Calculated properties

PBEsol predicts that the neutral lanthanum vacancy in Al2ScLa [Fm-3m] (32-atom host supercell, chemical potentials taken from the elemental phases) has an E_form of 1.10 eV.
PET-OMAD-S (machine-learned potential) gives the neutral titanium vacancy (14-fold site) in IrTi6Ge2 [P-62m] (27-atom host supercell, chemical potentials taken from the elemental phases) an E_form of 2.22 eV.
MACE-MPA-0 (machine-learned potential) predicts that a neutral native nitrogen interstitial in RuBa3N3 [P6_3/m] (28-atom host supercell, chemical potentials taken from the elemental phases) has an E_form of -0.36 eV.
PBEsol gives a neutral Se vacancy (site 1 of 3) in Pt4S2Se3Te3 [Pm] (24-atom cell, from the pure elements) an E_form of 1.73 eV.
HSE06 predicts that a neutral nitrogen interstitial defect in Ta3TiC2Sn2 [P3m1] (32-atom host supercell, chemical potentials taken from the elemental phases) (remark: doubtful: it includes the strain energy of another functional's geometry) has an E_form of 1.64 eV.
PET-OMat-S (machine-learned potential) predicts that a neutral Ti-on-Pd antisite in Ti2Pd2InSb [Fdd2] (24-atom cell, from the pure elements) has an E_form of 3.08 eV.
AM05 gives a neutral germanium-on-copper antisite defect (site 1 of 3) in Cu5Ge [Cmmm] (Ge-rich limit, 36-atom supercell) (remark: doubtful: it includes the strain energy of another functional's geometry) an E_form of 0.61 eV.
r2SCAN gives a neutral Zn vacancy in RhPt2Zn4 [I4/mmm] (28-atom cell, from the pure elements) an E_form of 1.89 eV.